Calculated properties

rev-vdW-DF2 gives the band of the C-C stretch of CH3 bonded to C (mixed with the N-C stretch of CH3 bonded to N; the higher in wavenumber of 2 such; 3 modes per cell) at the reacting site after the step O-H* + Hf(NEtMe)4 → O-Hf(NEtMe)3* + HNEtMe on Q³ α-cristobalite SiO$_2$(101) surface (4.9 SiOH nm⁻²) (1.6 nm² cell) (remark: not checked against measurements; the product may have lower forms) an IR band intensity per simulation cell (electric field along the surface normal) of 270 km/mol.